Computed values

Task: estimate the r2SCAN+rVV10//rev-vdW-DF2 result for the reaction Si3H8* → SiH3SiHSiH3* + H* on Si-terminated CoSi2(111) precovered with 6.3 CH2CHCH2 per nm² (A = 1.12 nm²) (remark: not checked against measurements; the surface itself rearranges; an adsorbed state may be short-lived; the search may have missed a lower arrangement of the layer).
Answer: ΔE of reaction with adsorbates at infinite separation 1.02 eV